PET-OMAD-S (machine-learned potential) predicts that AgGaSiSe₄ (space group I4̄, no. 82) has an elastic stiffness coefficient c44 of 25.73 GPa, a νH of 0.288, a longitudinal sound velocity vl (polycrystalline) of 3.419 km/s, a transverse acoustic velocity vT in polycrystalline form of 1.866 km/s and a Debye characteristic temperature from elastic data of 213.0 K. PET-OMat-S (machine-learned potential) gives HgZn₄SSe₄ (space group R3m, no. 160) an elastic stiffness coefficient c44 of 21.81 GPa, a νH of 0.305, a longitudinal sound velocity vl (polycrystalline) of 3.930 km/s, a transverse acoustic velocity vT in polycrystalline form of 2.081 km/s and a Debye characteristic temperature from elastic data of 239.3 K. SevenNet-l3i5 (machine-learned potential) gives Ti₂RhPtGa₂ (space group P6̄m2, no. 187) an elastic stiffness coefficient c44 of 15.12 GPa, a νH of 0.434, a longitudinal sound velocity vl (polycrystalline) of 4.593 km/s, a transverse acoustic velocity vT in polycrystalline form of 1.570 km/s and a Debye characteristic temperature from elastic data of 213.7 K. PET-OMat-S (machine-learned potential) gives Ti₃Ge (space group I4/mmm, no. 139) an elastic stiffness coefficient c44 of 71.15 GPa and a νH of 0.307. MACE-MPA-0 (machine-learned potential) predicts that NaHgSbTe4 (space group I-4) (remark: doubtful: it relaxed to a cell whose proportions differ from the given one's by over 8%) has an elastic stiffness coefficient c44 of 6.34 GPa, a νH of 0.344, a longitudinal sound velocity vl (polycrystalline) of 1.714 km/s, a transverse acoustic velocity vT in polycrystalline form of 0.837 km/s and a Debye characteristic temperature from elastic data of 81.43 K. PET-MAD-S 1.6 (machine-learned potential) predicts that CaScPt₂Ga₂ (space group P3̄m1, no. 164) has an elastic stiffness coefficient c44 of 24.18 GPa, a νH of 0.329, a longitudinal sound velocity vl (polycrystalline) of 3.719 km/s, a transverse acoustic velocity vT in polycrystalline form of 1.878 km/s and a Debye characteristic temperature from elastic data of 233.9 K. PET-MAD-S 1.6 (machine-learned potential) predicts that HfPtAgCu (space group I4̄m2, no. 119) has an elastic stiffness coefficient c44 of 78.37 GPa, a νH of 0.357, a longitudinal sound velocity vl (polycrystalline) of 4.020 km/s, a transverse acoustic velocity vT in polycrystalline form of 1.895 km/s and a Debye characteristic temperature from elastic data of 252.7 K. HSE predicts that NbNiCuIn (space group F4̄3m, no. 216) has an elastic stiffness coefficient c44 of 92.88 GPa, a νH of 0.337, a longitudinal sound velocity vl (polycrystalline) of 5.154 km/s, a transverse acoustic velocity vT in polycrystalline form of 2.557 km/s and a Debye characteristic temperature from elastic data of 347.6 K.